DFT results

Crystal; Symmetry; Functional; Result
AgCl2Li; R-3m; DFT-LDA; "c13 43.55 GPa; c33 72.59 GPa; c44 18.91 GPa"
GeSe2; P-3m1; PBE+D3(BJ); "c13 24.01 GPa; c33 26.54 GPa; c44 10.07 GPa; VRH Poisson's ratio 0.295"
Al3As2Sb; P3m1; DFT (PBEsol); "c13 34.36 GPa; c33 127.1 GPa; c44 30.64 GPa; VRH Poisson's ratio 0.269; Vickers hardness HV from an empirical formula 5.288 GPa; longitudinal wave velocity of the polycrystalline aggregate 5.316 km/s"
S5Sc2Zn2; P-3m1; PBE+D3(BJ); "c13 23.47 GPa; c33 80.05 GPa; c44 18.56 GPa; VRH Poisson's ratio 0.265"
AlN2Y; R-3m; DFT (PBE); "c13 86.54 GPa; c33 403.9 GPa; c44 97.88 GPa"
ordered W0.75Mo0.25Se1.75Te0.25; P3m1; GFN1-xTB (tight binding); "c13 13.54 GPa; c33 94.29 GPa; c44 17.63 GPa; VRH Poisson's ratio 0.211"
ordered AlAs0.5Sb0.5; R3m; DFT (PBE); "c13 28.00 GPa; c33 114.3 GPa; c44 29.39 GPa"
Ni2RuTa; P4/mmm; DFT (PBE); "c13 173.3 GPa; c33 330.8 GPa; c44 147.4 GPa; free-carrier plasma energy averaged over all directions 4.100 eV; in-plane Drude plasma frequency 3.713 eV; unscreened plasma frequency along c 4.780 eV"
C2HfTa; P4/mmm; DFT (PBEsol); "c13 118.6 GPa; c33 670.1 GPa; c44 189.1 GPa; VRH Poisson's ratio 0.209; longitudinal wave velocity of the polycrystalline aggregate 6.534 km/s; speed of sound (shear waves, polycrystal) 3.965 km/s"
AlGa2O6Sc; R3; DFT (PBE); "c13 111.4 GPa; c33 310.3 GPa; c44 80.68 GPa; VRH Poisson's ratio 0.300; longitudinal wave velocity of the polycrystalline aggregate 7.923 km/s; speed of sound (shear waves, polycrystal) 4.232 km/s"
CNNbTa; P4/mmm; DFT (PBE); "c13 137.3 GPa; c33 681.8 GPa; c44 139.3 GPa; VRH Poisson's ratio 0.259; longitudinal wave velocity of the polycrystalline aggregate 7.032 km/s; speed of sound (shear waves, polycrystal) 4.011 km/s"
LuGaO3; R3c; DFT-LDA; "c13 104.1 GPa; c33 184.7 GPa; c44 69.74 GPa; VRH Poisson's ratio 0.313; longitudinal wave velocity of the polycrystalline aggregate 5.455 km/s; speed of sound (shear waves, polycrystal) 2.847 km/s"
ordered AlP0.25As0.75; R3m; DFT (PBE); "c13 35.19 GPa; c33 142.4 GPa; c44 36.70 GPa; VRH Poisson's ratio 0.255; Vickers hardness HV from an empirical formula 6.274 GPa; longitudinal wave velocity of the polycrystalline aggregate 6.182 km/s"
Al3AsP2; P3m1; DFT (PBEsol); "c13 43.78 GPa; c33 157.6 GPa; c44 38.32 GPa"
MoSeTe; P-6m2; optB88-vdW; "c13 17.63 GPa; c33 63.09 GPa; c44 15.64 GPa"
CNSc2; R-3m; DFT (PBE); "c13 102.3 GPa; c33 315.7 GPa; c44 114.8 GPa; VRH Poisson's ratio 0.273; longitudinal wave velocity of the polycrystalline aggregate 8.660 km/s; speed of sound (shear waves, polycrystal) 4.840 km/s"